First-principles data

trigonal K2SnSb2Se6 (P-3); r2SCAN+rVV10; mean Bader effective charge QB of K: 0.82 e; mean Bader effective charge QB of Sn: 1.41 e; mean Bader effective charge QB of Sb: 0.92 e; mean Bader effective charge QB of Se: -0.81 e